Simulation summary

* Ag2NiMnO4 [P2/m]: r²SCAN+U Mn–O nearest-neighbor distance 1.90 Å, Ni–O nearest-neighbor distance 2.03 Å, Ag–O nearest-neighbor distance 2.08 Å
* CsAuSe4 [Cmcm]: r²SCAN+rVV10 distance between nearest selenium atoms 2.32 Å, Au–Se nearest-neighbor distance 2.53 Å, Cs–Se nearest-neighbor distance 3.67 Å